cubic nickelous oxide by PBEsol with ACBN0's U's → mean U of the most electronegative anion's p shell by ACBN0 3.4 eV
RbAg$_{2}$AsS$_{4}$ [I$\bar{4}$2m], (301) slab by r²SCAN+rVV10 → surface energy 0.37 J/m²